First-principles data

[PET-OMat-S (machine-learned potential)] gold indium antimonide Au4In3Sb in I4/mmm: lowest optical phonon frequency at Γ (imaginary shown as negative) = 16.91 cm-1
[DFT-r2SCAN] Mn3Hg2Se4Te in Imm2: magnetic moment = 1.5 Bohr magnetons per atom
[DFT-HSE06] Sn5S6 in C2/m: computed E_gap = 0.0 eV
[DFT-r2SCAN] Ru-Cu-Al compound RuCuAl4 in C2/m: density of states N(E) averaged over approximately E_F ± 0.2 eV = 0.203 states/eV per atom
[HSE06+D3] xenon in Fm-3m: V/N = 72 Å³/atom
[DFT-r2SCAN] Mg2Cd3S2Te3 in R3m: V/N = 30 Å³/atom
[DFT-r2SCAN] tantalum chromium carbide Ta4Cr3C7 in R3, ++− spin pattern: magnetic moment = 0.2 Bohr magnetons per atom
[PBEsol+SOC] Zn2Cr4CP in P-3m1: density of states N(E) averaged over approximately E_F ± 0.2 eV = 1.012 states/eV per atom